HISS gives a substitutional vanadium impurity at the molybdenum site (next to 4 S and 2 Te) in a sheet of Mo2S3Te (1 in every 12 substituted) (remark: doubtful) an ionization potential of 6.60 eV. hybrid DFT (HSE06) predicts that Sr substituting for Ba in BaAu2O2 in Fddd (1 in 6) has a calculated widest gap near the Fermi level of 2.478 eV and a calculated gap between filled and empty levels of 2.478 eV. DFT (r2SCAN) predicts that a neutral sulfur vacancy defect (VS) (site 4 of 5) in Cd4Hg4S5Te3 in Pm (32-atom supercell, referenced to the pure elements) has a formation energy of 1.23 eV. SevenNet-l3i5 (machine-learned potential) predicts that a neutral Cd vacancy in CdHgZn2Se4 in Pmm2 (32-atom cell, from the pure elements) has a formation energy of 2.46 eV. DFT (PBEsol) predicts that a substitutional platinum impurity at the copper site (PtCu) in Mo6IrCu in Pm-3 (1 in every 4 substituted) has a substitution energy of -0.97 eV. PBE0 predicts that Li2AlGaTe2Se2 in P1 (remark: doubtful: it includes the strain energy of another functional's geometry) has an energy of mixing from Li2AlGaTe4 and Li2AlGaSe4 in the Pc structure of 15.48 meV/atom. BLYP gives the (11-20) surface of KRhF6 in R-3m (3.8 Å film) a work function of 7.28 eV. hybrid DFT (HSE06) predicts that the (110) surface of Co2ZnSi in P4/mmm (7.6 Å thin film) (remark: doubtful: it includes the strain energy of another functional's geometry) has a surface energy of 2.02 J/m². hybrid DFT (HSE06) gives a substitutional copper impurity at the magnesium site (CuMg) in MgCdZn2Se4 in I-42m (1 in every 5 substituted) a calculated widest gap near the Fermi level of 1.445 eV, a calculated gap between filled and empty levels of 0.559 eV, a net spin moment of the cell of 1 μB and a largest spin moment on one atom of 0.440 μB. DFT (r2SCAN) predicts that Ta3NbPd8 in Immm has a transverse speed of sound in a polycrystal of 2.134 km/s and an elastic Debye temperature of 285.6 K. hybrid DFT (HSE06) gives a substitutional boron impurity at the carbon site (BC) (site 1 of 4) in Ge7Si5C4 in P1 (1 in every 8 substituted) (remark: doubtful: it includes the strain energy of another functional's geometry) a substitution energy of -1.58 eV. DFT (PBEsol) predicts that the (100) surface of marcasite-type OsTe2 (15.8 Å thin film) has a work function of 4.64 eV.